Simulation summary

Formula; Space group; Theory; Resistivity times mean free path along worst axis [×10⁻¹⁶ Ω m²]
Nb₅Cu₄Ge₄; I4/m, #87; r²SCAN; 37.4